Within r²SCAN ΔSCF on r²SCAN+rVV10 geometries, a Mo atom (in F4Mo; bonded to 4 F, and to 2 O of the surface) of the adsorbed product of the step O-H* + O-MoF5* → (O)2MoF4* + HF (earlier: MoF6 binds at O-H and loses F as HF) on amorphous InGaZnO4 with 6.9 OH per nm² (coverage 0.86 per nm²) (remark: not checked against measurements; one small patch, and a learned potential made the glass; the surface is metastable, as it has a lower form; the product may have lower forms; less sure for a transition metal in a compound) is found to have a Mo 3d5/2 BE shift, initial-state part (reference: Mo bonded to 6 F in gas-phase MoF₆) of -2.84 eV.